Simulation summary

RuCp2 adsorbed on bare bixbyite In2O3(111), coverage 0.56 per nm², intact by r²SCAN+rVV10 => shortest nonbonded distance from C of the adsorbed species to In of the substrate surface 2.89 Å, largest Ru-C bond length change upon adsorption -0.011 Å, largest change in C-C bond length on adsorption 0.011 Å